* O vacancy close to the o-Hf0.5Zr0.5O2(100)/a-Al2O3 heterointerface, interface 1, depth 2.3 Å into a-Al2O3, 3 aluminum neighbors: r²SCAN (remark: one site in one model; a metastable level in HSE06; the same calculation in HSE06 missed its lab check) ε(+1/0) above the valence band of orthorhombic-phase Hf0.5Zr0.5O2 2.91 eV
* amorphous In-Ga-Zn oxide (In:Ga:Zn = 2:1:3), O atom (bonded to 4 Zn; 3.06 Å from the defect) at an O vacancy (charge 0; the missing O was bonded to 2 In and 2 Zn; nearest metals Zn at 1.4 Å, In at 1.8 Å, Zn at 1.9 Å, In at 2.5 Å and In at 3.5 Å): HSE06 on r²SCAN geometries (remark: such values missed their lab check; a learned potential made the glass) C_Q (e²qQ/h) of ¹⁷O 3.10 MHz
* m-zirconium oxide, C interstitial (C_i), total magnetic moment 1 μB for q = -1 and 0 μB for q = -2, metastable configuration at q = -1: r²SCAN + one-dimensional multiphonon theory with HSE06 coupling (remark: one charge is never the lowest (negative U); depends on where the coupling is taken; such values missed their lab check badly, and real capture can be far faster) direct MPE electron capture cross section at room temperature (initial charge -1) 1.6e-17 cm²
* InGaZnO4 (P2/m), W on In's site next to interstitial O, with its cations ordered, on the In site with 6 O neighbours at a mean 2.19 Å, net spin 1 μB at charge +2 and 0 μB at charge +1, in a metastable form at charge +1: DD-r²SCAN (remark: one charge is never the lowest (negative U); from an extrapolated curve; such barriers missed their lab check, and real ones can be far lower) classical thermal barrier for hole capture from the 1D configuration-coordinate model, starting charge state +1 0.02 eV
* (101)-oriented alpha-cristobalite SiO2 with 4.9 Q3 Si-OH surface sites per nm², band of the rock of CH3 bonded to N (mixed with the antisymmetric deformation of CH3 bonded to N; the 2nd highest in wavenumber of 4 such; one mode per cell) at the reacting site after the step O-SiMe3* + SiH(NMe2)3 → O-SiH(NMe2)2* + SiMe3(NMe2) (earlier: SiMe3(NMe2) binds at O-H and loses NMe2 as HNMe2), supercell cross-section 1.6 nm²: r²SCAN+rVV10 (remark: such values missed their lab check in r2SCAN+rVV10; the product may have lower forms) harmonic wavenumber 1284 1/cm
* sapphire (aluminium oxide), Zr-C pair (Zr_Al–C_Al), charge +1, spin 1/2, about C3 symmetry, nucleus: Zr with 6 O at 2.00 to 2.10 Å, part of the defect, 3.07 Å from the atom with the most spin: PBEsol on HSE06 geometries (remark: this charge is never the stable one) quadrupolar coupling constant of ⁹¹Zr -22.8 MHz, net unpaired spin inside the atomic Voronoi polyhedron 0.014 electrons
* wurtzite GaN with Zn on 16.7% of the cation sites and Sn on 16.7% of the cation sites, stress-free, one quasi-random Ga32Zn8Sn8N48 cell, lowest unconstrained path found for polarization reversal in 48 formula units: HSE06 on r²SCAN+rVV10 geometries computed E_gap (at the transition state) 1.48 eV
* CH3CHCH* → CH3CCH* + H* on η2-CuAl(001) (Al/Cu-terminated, axis convention b < c < a): optB88-vdW//rev-vdW-DF2 (remark: not checked against measurements) energy change of the surface reaction, each species adsorbed on its own 0.07 eV
* 4H-carborundum, Ag incorporated on the Si sublattice (Ag_Si), 4H polytype, hexagonal silicon site, q = -1, 2 unpaired spins, without phonon-carrier scattering, defect density 1e20 cm⁻³, orientation-averaged: r²SCAN + T-matrix and Boltzmann transport (remark: this method missed its lab check on dopants that give free carriers; the defect's scattering is probably a little low; leaves out scattering by the defect's spin or reorientation; may not be converged in the phonon mesh; rough, as its electronic state depends on the k-points; the force constants are rough; sensitive to a small gap between the defect's levels) phonon heat conductivity at a temperature of 200 K 156 W/m-K, phonon heat conductivity at a temperature of 400 K 88.4 W/m-K, phonon heat conductivity at a temperature of 600 K 66.4 W/m-K
* β-Si3N4(0001) with 6.0 NH2 and 6.0 NH per nm², reaction N-H* + SiH3Me → N-SiH2Me* + H2 (first ligand exchange), 1.50 nm² cell: transition-state theory on HSE06-D3(BJ)//r²SCAN+rVV10 (remark: r2SCAN+rVV10 missed its lab check on barriers) log10 of the rate constant (s⁻¹) for reaction from the adsorbed state at 300 °C -0.3, log10 of the rate constant (s⁻¹) for reaction from the adsorbed state at 400 °C 1.4
* bixbyite indium sesquioxide (Ia-3), F-Ga pair (F_i–Ga_In), charge 0, spin 1/2, on the In site with 6 O at a mean 2.18 Å, about C1 symmetry, nucleus: In with 1 F at 2.14 Å and 6 O at 2.15 to 2.27 Å, 2.24 Å from the atom with the most spin: r²SCAN on HSE06 geometries CQ(¹¹⁵In) -97.5 MHz, net unpaired spin inside the atomic Voronoi polyhedron -0.004 electrons
* Sc at a Σ3(110) twist GB in bcc Mo, on the most open Mo site of the GB, 1 solute/0.84 nm²: r²SCAN (remark: this method missed its lab check) segregation energy relative to a substitutional site in bulk Mo (negative = favorable segregation) 0.12 eV
* amorphous Ru50Zr50 with one added Mg atom, starting positions at the largest voids, after relaxation, mean over sites: r²SCAN (remark: a learned potential made the glass) Bader charge of Mg at the transition state of the easiest hop 1.44 e, volume assigned to magnesium by Bader partitioning at the transition state of the lowest-activation-energy hop 6.5 Å3, magnetic moment of Mg at the saddle point of the jump with the lowest migration barrier 0 μ_B, distance from Mg to its nearest atom at the easiest hop's saddle 2.53 Å
* uncoated RuO2(110) substrate, ordered monolayer of the carboxylic acid C7H6O2 (R-COOH → RCOO* + H*, R = phenyl, H* on a surface anion), molecular coverage 5.1 nm⁻², 2 per periodic cell: optB88-vdW on rev-vdW-DF2 geometries (remark: not checked against measurements; r2SCAN+rVV10's magnetism here may be an artefact; noisy by about 0.05 eV) substrate workfunction (WF) before SAM deposition 5.75 eV
* Al3N4Y (Cm), Au incorporated on the Y sublattice (Au_Y), ordered alloy: r²SCAN (remark: this charge state isn't settled) shortest Au–N separation, defect charge +1 2.02 Å, off-center distance of the Au dopant, charge state +1 0.36 Å
* amorphous In-Ga-Zn-O (In:Ga:Zn = 3:1:1), In atom (neighbours O at 2.16, 2.22, 2.29, 2.30 and 2.36 Å; H at 1.80 Å; nearest metal In at 3.29 Å; 1.8 Å from the defect) at interstitial H (charge -1; as H on metal; nearest metals In at 1.8 Å, In at 2.2 Å, In at 2.8 Å, Ga at 3.6 Å and In at 3.6 Å): LAK on r²SCAN geometries (remark: such values missed their lab check, which had only other elements; a learned potential made the glass; the structure isn't a minimum in HSE06; usually not the lowest form at this charge; includes a lasting rearrangement of the glass) indium-115 quadrupolar coupling C_Q -320 MHz, quadrupolar asymmetry 0.54
* amorphous In-Zn oxide (In:Zn = 1:2), O atom (bonded to 1 In and 3 Zn at 1.93 to 2.15 Å), defect-free, quenched sample 7: HSE06 on r²SCAN geometries (remark: such values missed their lab check; a learned potential made the glass) C_Q (e²qQ/h) of ¹⁷O 2.36 MHz
* hafnium mononitride (Fm-3m), randomly placed F atoms on N sites, concentration 24% on the nitrogen sublattice, 12.0 per 100 sites overall: r²SCAN on PBEsol geometries (remark: the lattice partly rebuilt itself on relaxing; a cell changed shape, which a film might not allow) approximate Hf share of the projected DOS at the Fermi level 87 %, approximate N share of the projected DOS at the Fermi level 11 %, approximate F share of the projected DOS at the Fermi level 2 %
* on Ru(10-11), the step SiHOC(CH3)(CHC(CH3)(O))(a) → acac(a) + SiH(a), acac: acetylacetonate: harmonic transition-state theory on RPBE//rev-vdW-DF2 log10 k_fwd (s⁻¹) at 200 °C 7.1, log10 k_fwd (s⁻¹) at 300 °C 8.0, log10 k_fwd (s⁻¹) at 400 °C 8.7
* wurtzite aluminium nitride (P6_3mc), Zn-Li pair (Zn_Al–Li_Al), charge -1, spin 1, about Cs symmetry, nucleus: N with 3 Al at 1.90 to 1.91 Å and 1 Li at 2.23 Å, with the most spin: HSE06 isotropic hyperfine parameter A_iso of ¹⁴N 10.2 MHz, ¹⁴N anisotropic hyperfine constant b (A∥ = a + 2b) 17.8 MHz, ¹⁴N nuclear quadrupole coupling constant 5.67 MHz, η_EFG 0.01, net unpaired spin inside the atomic Voronoi polyhedron 0.765 electrons, net s-electron spin within the atom's projector augmented-wave sphere 0.017 electrons
* Si3H8* + Br* → SiH3SiH2SiH2* + HBr* step on Sc/Si-terminated ScSi(010) in the c < a < b axis setting: harmonic transition-state theory on optB88-vdW//rev-vdW-DF2 (remark: the same calculation in rev-vdW-DF2 missed its lab check on barriers; an adsorbate has partly split; no saddle, and the path may rise further) lg(k_rev/s⁻¹) at 300 °C, site-normalised, unit coverages 8.6
* monoclinic hafnium dioxide (P2_1/c), Ti-F pair (Ti_Hf–F_O), charge 0, spin 1/2, on the O site with 3 Hf at a mean 2.08 Å, about C1 symmetry, nucleus: Hf with 7 O at 2.05 to 2.26 Å, 3.57 Å from the atom with the most spin: PBEsol on HSE06 geometries (remark: hardly checked against measurements for such a metal; the isotropic part lacks core polarization) isotropic hyperfine coupling constant of ¹⁷⁷Hf 3.56 MHz, dipolar ¹⁷⁷Hf hyperfine coupling constant T (A∥ = a_iso + 2T) 0.12 MHz
* Rh(hfac)(CO)2* → Rh(CF3C(O)CC(CF3)O)(CO)2* + H* on Rh(111) with 5.7 NH nm⁻² preadsorbed, 1.57 nm² cell, hfac: hexafluoroacetylacetonate: harmonic transition-state theory on RPBE//rev-vdW-DF2 (remark: the barrier may be too high, as the path starts above the reactants' lowest state; may be too fast, as any rise to the separated fragments isn't counted) log10 k_fwd (s⁻¹) at 200 °C -19.4, log10 k_fwd (s⁻¹) at 300 °C -13.8, log10 k_fwd (s⁻¹) at 400 °C -9.9, common logarithm of the reaction probability per surface collision from the gas phase at 300 °C, layer blocking not included -29.1
* Si0.5Ge0.5(100)-(2×1), with one Cl on each dimer atom, etch step (*Ge)(*Si)GeCl2 + HCl(g) → (*Ge)GeCl3 + *SiH (HCl breaking the Ge-Si back bond; once the site has reacted with 1 Cl2), at the Ge that starts bonded to Cl at 2.18, Cl at 2.27, Si at 2.44 and Ge at 2.52 Å, whose 2.44 Å bond breaks, 1.22 nm² cell: RPBE//r²SCAN+rVV10 (remark: not checked against measurements; includes the strain of a crowded layer; one random arrangement of the alloy) adsorption energy ΔE_ads of the unreacted species (more negative = more strongly bound) 0.04 eV, energy change on forming the product from the separated reactants 0.86 eV